Q: What does PBEsol give for cobalt iridium silicide (CoIr<sub>3</sub>Si<sub>4</sub>) [#6]?
A: The density is 11.68 g/cm³, the mean nearest-neighbour (NN) spacing is 2.353 Å, the cell length a is 5.487 Å, the unit-cell parameter b is 3.092 Å, the lattice parameter c is 6.270 Å and the ∠(a, c) of the conventional cell is 90.49 deg.

Task: estimate the PBEsol result for ordered Hg<sub>0.4</sub>Mg<sub>0.3</sub>Zn<sub>0.3</sub>S<sub>0.4</sub>Te<sub>0.6</sub> [#6].
Answer: density 5.762 g/cm³, mean nearest-neighbour (NN) spacing 2.584 Å, cell length a 7.465 Å, unit-cell parameter b 4.288 Å, lattice parameter c 17.89 Å and ∠(a, c) of the conventional cell 98.50 deg

Task: estimate the PBE result for Si2GeC [P-4m2].
Answer: density 3.788 g/cm³, mean nearest-neighbour (NN) spacing 2.087 Å, average distance between C and its 4 nearest neighbours 2.005 Å and average distance between Ge and its 4 nearest neighbours 2.332 Å

Task: estimate the PBE result for Sr<sub>5</sub>SbP<sub>2</sub>O<sub>12</sub> [#10].
Answer: density 5.279 g/cm³, mean nearest-neighbour (NN) spacing 1.972 Å, cell length a 5.695 Å, unit-cell parameter b 5.610 Å, lattice parameter c 8.014 Å and ∠(a, c) of the conventional cell 91.16 deg